DFT results

Q: What does r2SCAN+rVV10 give for one CH4 molecule in amorphous phase of GeS2 (at one cell's lowest site, centred 3.13 Å from the nearest atom of the undisturbed glass, closest contact H to S 2.91 Å, at rest) (remark: a learned potential made the glass)?
A: The Bader charge of the molecule is -0.01 e, the longest bond length in the molecule is 1.093 Å, the largest displacement of an atom of the glass is 0.20 Å and the strain energy of the glass is 0.03 eV.